formula & case & theory & remark & result \\
\hline
an isolated pair of neutral Se and Zr atoms & lowest electronic state found, relative to the separate atoms & scalar-relativistic MP2 & not checked against measurements & interaction potential at an internuclear distance of 1.6 Å 9.651 eV; interaction potential at an internuclear distance of 1.8 Å -0.019 eV; interaction potential at an internuclear distance of 2 Å -4.055 eV; interaction potential at an internuclear distance of 2.2 Å -5.118 eV \\
isolated system of one neutral scandium atom and one neutral gallium atom & pair energy minus the sum of the isolated-atom energies, lowest state found & scalar-relativistic Hartree-Fock & not checked against measurements & interaction potential at an internuclear distance of 1.8 Å 5.486 eV; interaction potential at an internuclear distance of 2 Å 2.498 eV; interaction potential at an internuclear distance of 2.2 Å 0.995 eV; interaction potential at an internuclear distance of 2.4 Å 0.325 eV \\
an isolated pair of neutral C and Sn atoms & lowest electronic state found, relative to the separate atoms & scalar-relativistic ωB97M-V & not checked against measurements & interaction potential at an internuclear distance of 0.15 Å 9862.0 eV; interaction potential at an internuclear distance of 0.2 Å 5776.8 eV; interaction potential at an internuclear distance of 0.25 Å 3608.1 eV; interaction potential at an internuclear distance of 0.3 Å 2365.4 eV; interaction potential at an internuclear distance of 0.35 Å 1627.8 eV; interaction potential at an internuclear distance of 0.4 Å 1168.9 eV \\
isolated system of one neutral nitrogen atom and one neutral arsenic atom & pair energy minus the sum of the isolated-atom energies, lowest state found & scalar-relativistic r2SCAN & not checked against measurements & interaction potential at an internuclear distance of 0.4 Å 920.6 eV; interaction potential at an internuclear distance of 0.45 Å 654.9 eV; interaction potential at an internuclear distance of 0.5 Å 477.0 eV; interaction potential at an internuclear distance of 0.6 Å 269.1 eV; interaction potential at an internuclear distance of 0.7 Å 162.1 eV; interaction potential at an internuclear distance of 0.8 Å 99.52 eV \\
an isolated pair of neutral He and Ta atoms & lowest electronic state found, relative to the separate atoms & scalar-relativistic Hartree-Fock & not checked against measurements; lacks spin-orbit coupling, which matters here & interaction potential at an internuclear distance of 0.6 Å 141.8 eV; interaction potential at an internuclear distance of 0.7 Å 85.38 eV; interaction potential at an internuclear distance of 0.8 Å 53.77 eV; interaction potential at an internuclear distance of 0.9 Å 34.68 eV; interaction potential at an internuclear distance of 1 Å 22.52 eV; interaction potential at an internuclear distance of 1.1 Å 14.58 eV \\
isolated system of one neutral magnesium atom and one neutral chlorine atom & pair energy minus the sum of the isolated-atom energies, lowest state found & scalar-relativistic CCSD(T) & not checked against measurements & interaction potential at an internuclear distance of 1.5 Å 5.466 eV; interaction potential at an internuclear distance of 1.6 Å 2.116 eV; interaction potential at an internuclear distance of 1.8 Å -1.516 eV; interaction potential at an internuclear distance of 2 Å -2.874 eV \\
an isolated pair of neutral Sr and Ag atoms & lowest electronic state found, relative to the separate atoms & scalar-relativistic PBE0 & not checked against measurements & interaction potential at an internuclear distance of 0.7 Å 891.1 eV; interaction potential at an internuclear distance of 0.8 Å 540.0 eV; interaction potential at an internuclear distance of 0.9 Å 326.3 eV; interaction potential at an internuclear distance of 1 Å 201.3 eV; interaction potential at an internuclear distance of 1.1 Å 127.6 eV; interaction potential at an internuclear distance of 1.2 Å 82.61 eV \\
isolated system of one neutral arsenic atom and one neutral rhenium atom & pair energy minus the sum of the isolated-atom energies, lowest state found & scalar-relativistic Hartree-Fock & not checked against measurements & interaction potential at an internuclear distance of 0.35 Å 8508.4 eV; interaction potential at an internuclear distance of 0.4 Å 5794.6 eV; interaction potential at an internuclear distance of 0.45 Å 4083.1 eV; interaction potential at an internuclear distance of 0.5 Å 2936.2 eV; interaction potential at an internuclear distance of 0.6 Å 1537.2 eV; interaction potential at an internuclear distance of 0.7 Å 848.7 eV \\
isolated system of one neutral germanium atom and one neutral indium atom & pair energy minus the sum of the isolated-atom energies, lowest state found & scalar-relativistic ωB97M-V & not checked against measurements & interaction potential at an internuclear distance of 0.3 Å 9584.1 eV; interaction potential at an internuclear distance of 0.35 Å 6433.9 eV; interaction potential at an internuclear distance of 0.4 Å 4534.1 eV; interaction potential at an internuclear distance of 0.5 Å 2296.4 eV; interaction potential at an internuclear distance of 0.6 Å 1252.4 eV; interaction potential at an internuclear distance of 0.7 Å 743.4 eV \\
isolated system of one neutral sodium atom and one neutral niobium atom & pair energy minus the sum of the isolated-atom energies, lowest state found & scalar-relativistic MP2 & not checked against measurements; less sure, as one determinant describes the pair poorly & interaction potential at an internuclear distance of 1.6 Å 7.850 eV; interaction potential at an internuclear distance of 1.8 Å 3.897 eV; interaction potential at an internuclear distance of 2 Å 1.993 eV; interaction potential at an internuclear distance of 2.2 Å 0.746 eV; interaction potential at an internuclear distance of 2.4 Å 0.032 eV; interaction potential at an internuclear distance of 2.6 Å -0.342 eV \\
isolated system of one neutral copper atom and one neutral selenium atom & pair energy minus the sum of the isolated-atom energies, lowest state found & scalar-relativistic CCSD(T) & not checked against measurements & interaction potential at an internuclear distance of 1.3 Å 21.64 eV; interaction potential at an internuclear distance of 1.4 Å 12.44 eV; interaction potential at an internuclear distance of 1.5 Å 6.540 eV; interaction potential at an internuclear distance of 1.6 Å 2.764 eV; interaction potential at an internuclear distance of 1.8 Å -1.062 eV; interaction potential at an internuclear distance of 2 Å -2.346 eV \\
an isolated pair of neutral Ar and As atoms & lowest electronic state found, relative to the separate atoms & scalar-relativistic CCSD(T) & not checked against measurements & interaction potential at an internuclear distance of 0.4 Å 2141.8 eV; interaction potential at an internuclear distance of 0.45 Å 1581.9 eV; interaction potential at an internuclear distance of 0.5 Å 1158.5 eV; interaction potential at an internuclear distance of 0.6 Å 633.5 eV; interaction potential at an internuclear distance of 0.7 Å 378.7 eV; interaction potential at an internuclear distance of 0.8 Å 243.5 eV \\
isolated system of one neutral arsenic atom and one neutral niobium atom & pair energy minus the sum of the isolated-atom energies, lowest state found & scalar-relativistic PBE0 & not checked against measurements & interaction potential at an internuclear distance of 1.3 Å 43.36 eV; interaction potential at an internuclear distance of 1.4 Å 27.26 eV; interaction potential at an internuclear distance of 1.5 Å 16.72 eV; interaction potential at an internuclear distance of 1.6 Å 9.539 eV; interaction potential at an internuclear distance of 1.8 Å 1.181 eV; interaction potential at an internuclear distance of 2 Å -2.137 eV \\
isolated system of one neutral copper atom and one neutral rubidium atom & pair energy minus the sum of the isolated-atom energies, lowest state found & scalar-relativistic ωB97M-V & not checked against measurements & interaction potential at an internuclear distance of 0.6 Å 968.5 eV; interaction potential at an internuclear distance of 0.7 Å 548.7 eV; interaction potential at an internuclear distance of 0.8 Å 309.3 eV; interaction potential at an internuclear distance of 0.9 Å 182.6 eV; interaction potential at an internuclear distance of 1 Å 112.3 eV; interaction potential at an internuclear distance of 1.1 Å 71.05 eV \\
an isolated pair of neutral Sn and Ir atoms & lowest electronic state found, relative to the separate atoms & scalar-relativistic ωB97M-V & not checked against measurements & interaction potential at an internuclear distance of 0.9 Å 478.4 eV; interaction potential at an internuclear distance of 1 Å 302.6 eV \\
isolated system of one neutral helium atom and one neutral cadmium atom & pair energy minus the sum of the isolated-atom energies, lowest state found & scalar-relativistic MP2 & not checked against measurements & interaction potential at an internuclear distance of 2.2 Å 0.516 eV; interaction potential at an internuclear distance of 2.4 Å 0.295 eV; interaction potential at an internuclear distance of 2.6 Å 0.165 eV; interaction potential at an internuclear distance of 2.8 Å 0.088 eV; interaction potential at an internuclear distance of 3 Å 0.045 eV; interaction potential at an internuclear distance of 3.25 Å 0.017 eV \\